DFT results

r2SCAN run on ordered In₀.₄Ga₀.₂Al₀.₄As (#119) finished: B0 = 68 GPa
r2SCAN+D3(BJ) run on SnMgO₂ (#107), +1% biaxial strain in the (100) plane, other dimensions held (remark: without LO-TO splitting) finished: highest phonon wavenumber at q = 0 (without LO–TO splitting) = 581 cm^-1
HSE06 run on chalcopyrite CdSiAs₂, +4.5% shear strain between [110] and [001] finished: calculated bandgap energy = 1.28 eV [measured: unstrained CdSiAs2 (I-42d): band gap = 1.6 eV]
PBEsol run on SnTi₃ (#221), +1.6% biaxial strain in the (001) plane, other dimensions held (remark: without LO-TO splitting) finished: highest phonon wavenumber at q = 0 (without LO–TO splitting) = 242 cm^-1
PBEsol run on LiYAuGa (F-43m) finished: calculated bandgap energy = 0.00 eV
MACE-MPA-0 (machine-learned potential) run on Cd3In2GaBi3S3 (Cm) finished: formation energy per atom = -0.27 eV/atom
WC run on AlCo₂Sc₂ (#71) finished: N(E) within ~0.2 eV of EF = 0.805 states/eV per atom
r2SCAN+D3(BJ)-ATM run on CuGaC4PN3 (R3m) finished: low-frequency dielectric constant = 3.5
MACE-MPA-0 (machine-learned potential) run on Sr₂Ca₂SbBiO (#107) finished: V/N = 28.9 Å³/atom
vdW-DF-cx run on Ir₂Sc₃YMg₄ (#38), -2.25% biaxial strain in the (010) plane finished: V/N = 20.7 Å³/atom
r2SCAN run on ordered CdS₀.₄Se₀.₆ (#160), +0.5% biaxial strain in the (0001) plane (remark: without LO-TO splitting) finished: highest phonon wavenumber at q = 0 (without LO–TO splitting) = 287 cm^-1
vdW-DF-C09 run on ordered Zn₀.₅Cd₀.₅Se (#115) (remark: without LO-TO splitting) finished: highest phonon wavenumber at q = 0 (without LO–TO splitting) = 225 cm^-1
PBEsol run on Ga2Al2PSb3 (R3m) finished: N(E) within ~0.2 eV of EF = 0.045 states/eV per atom
CAM-B3LYP run on Li2MgHgN2 (R3m) finished: calculated bandgap energy = 3.25 eV
r2SCAN+D4 run on Au₃Rb₂KCs₃Cl₃ (#8) (remark: doubtful) finished: hole effective mass (harmonic mean over directions) = 3.458 m₀
r2SCAN+D4 run on Al₂Se₅ (#87) finished: calculated bandgap energy = 1.93 eV
r2SCAN run on Ti6HfAl (P-6m2), -0.5% biaxial strain in the (0001) plane finished: N(E) within ~0.2 eV of EF = 0.810 states/eV per atom, elastic strain energy = 0.578 meV atom⁻¹, mean in-plane normal stress in the tension-positive convention = -1.149 GPa
PBEsol run on InTi₃N (#47) (remark: without LO-TO splitting) finished: highest phonon wavenumber at q = 0 (without LO–TO splitting) = 689 cm^-1
MACE-MPA-0 (machine-learned potential) run on CuAg₇ (#225) finished: formation energy per atom = 0.05 eV/atom
PET-OMat-S (machine-learned potential) run on CuPdAu7 (P312) finished: S-wave velocity of the polycrystalline material = 1.020 km/s, Debye temperature from elastic constants = 134.4 K
r2SCAN run on SnZrHfC (#186) finished: electron-phonon resistivity at 300 K = 17.1 micro-ohm cm
SevenNet-0+D3(BJ) (machine-learned potential) run on Rb2AuH5 (I4mm) (remark: doubtful: it relaxed to a cell whose proportions differ from the given one's by over 8%) finished: formation energy per atom = -0.20 eV/atom
PBEsol+DMFT run on NiCuPt₁₀ (#44) finished: largest screened d-shell local moment in the paramagnetic phase = 0.478 μ_B, largest instantaneous d-electron local moment = 1.062 μ_B, quasiparticle mass enhancement 1/Z = 1.149
r2SCAN+D3(BJ) run on CuH₂N (#113) (remark: doubtful) finished: unit-cell parameter c = 4.867 Å